DFT results

crystal  space group  system  functional  remark  isotropic ⁵⁹Co hyperfine coupling a [MHz]  axial ⁵⁹Co hyperfine coupling b (A∥ = a + 2b) [MHz]
diamond-cubic Ge  -  Co_Ge center, at the measured lattice, charge 0, spin 1/2, about C3v symmetry, nucleus: Co with 4 Ge at 2.35 to 2.38 Å, part of the defect and with the most spin  r²SCAN on HSE06 geometries  transition-metal guests' couplings missed their lab check; may be spin-contaminated; the orbital term is left out, and may be large; in a test radical the isotropic part was over 25% off the all-electron value  -50.6  49.2
cubic O3Y2  Ia-3  Co_Y center, charge -2, spin 1, on the Y site with 6 O at a mean 2.28 Å, about C1 symmetry, nucleus: Co with 3 O at 2.01 to 2.09 Å, part of the defect and with the most spin  HSE06  transition-metal guests' couplings missed their lab check; the orbital term is left out, and may be large  -351  -59.4
zinc-blende AsGa  F-43m  Co_i center, charge +1, spin 1, about Td symmetry, nucleus: Co with 4 Ga at 2.57 Å and 6 As at 2.83 Å, part of the defect and with the most spin  PBEsol on HSE06 geometries  transition-metal guests' couplings missed their lab check; the orbital term is left out, and may be large  -107  0.00
rutile O2Sn  -  Co_Sn center, charge 0, spin 1/2, about D2h symmetry, nucleus: Co with 6 O at 1.91 to 1.93 Å, part of the defect and with the most spin  r²SCAN on HSE06 geometries  transition-metal guests' couplings missed their lab check; the orbital term is left out, and may be large; in a test radical the isotropic part was over 25% off the all-electron value  -108  -102
Si2N2O  Cmc21  Co on Si's site, charge 0, spin 5/2, about C1 symmetry, nucleus: Co with 1 O at 1.78 Å and 3 N at 1.81 to 1.84 Å, part of the defect and with the most spin  PBEsol on HSE06 geometries  transition-metal guests' couplings missed their lab check; the orbital term is left out, and may be large  -90.9  -2.57
zinc-blende GeSi  -  Co_i center, an ordered alloy, charge 0, spin 3/2, about Td symmetry, nucleus: Co with 4 Si at 2.44 to 2.45 Å and 6 Ge at 2.80 to 2.81 Å, part of the defect and with the most spin  DD-PBE0 on HSE06 geometries  transition-metal guests' couplings missed their lab check; the orbital term is left out, and may be large  264  0.00